Calculated properties

Q: What does MACE-MPA-0 (machine-learned potential) give for Ca2Lu3ScO8 [Cm]?
A: The shear modulus (Hill average) is 63.35 GPa, the Young's modulus (Hill average) is 164.2 GPa, the Poisson's ratio (Hill average) is 0.296, the longitudinal speed of sound in a polycrystal is 5.572 km/s, the transverse speed of sound in a polycrystal is 2.998 km/s and the elastic Debye temperature is 422.8 K.

Task: estimate the r²SCAN+D3(BJ) result for C4H11NO2Te [Pmn2_1] (under 1.5 GPa pressure).
Answer: lattice constant a 8.066 Å, lattice constant b 6.776 Å, lattice constant c 5.645 Å, density 2.506 g/cm³, mean distance to the nearest neighbour 1.215 Å and shortest distance from H to its first shell of neighbours 1.027 Å

Q: What does DFT-HSE06 give for Rh3NiAl6 [Amm2] (under 8 GPa pressure)?
A: The density of states within about 0.2 eV of the Fermi level is 0.337 states/eV per atom.

Q: What does DFT-PBEsol give for IrCo2 [P-3m1] (+2.4% biaxial strain in the (0001) plane)?
A: The volume is 12.4 Å³/atom.

Task: estimate the DFT-r2SCAN result for MgLaNi2As2 [P-3m1].
Answer: calculated band gap 0.00 eV

Task: estimate the DFT-PBEsol result for Nb8Ru3Cu5 [P4mm].
Answer: bulk modulus 205 GPa

Q: What does MS1 give for Sc2CuInO5 [P3m1]?
A: The volume is 12.9 Å³/atom.

Task: estimate the HSE12s result for Al4Co5 [I4/mmm] (in the Fe4Co5 lattice) (remark: doubtful).
Answer: spin polarisation near the Fermi level -3.25 %

Task: estimate the MACE-MPA-0 (machine-learned potential) result for AgSn2Se3 [C2/c].
Answer: shear modulus (Hill average) 18.88 GPa, Young's modulus (Hill average) 50.49 GPa, highest zone-centre vibration of the computed cell 139.9 cm⁻¹, energy relative to the Immm order -0.513 meV/atom, Poisson's ratio (Hill average) 0.337 and longitudinal speed of sound in a polycrystal 3.444 km/s

Q: What does AM05 give for beta-Ge3N4 [P6_3/m] (+1.2% shear, axes [1-100] and [11-20])?
A: The calculated smallest direct gap is 2.350 eV.

Q: What does DFT-HSE06 give for Y2GaAlN4 [C2/m] (-1% strain applied along the [010] axis)?
A: The calculated smallest direct gap is 2.775 eV, the energy relative to the unstrained cell is 0.509 meV/atom and the uniaxial stress, positive in tension is -1.437 GPa.

Q: What does DFT-r2SCAN give for ZrRu3N4 [Cmmm] (under 6 GPa pressure)?
A: The longest distance from Ru to its first shell of neighbours is 2.176 Å and the change in volume is -1.858 %.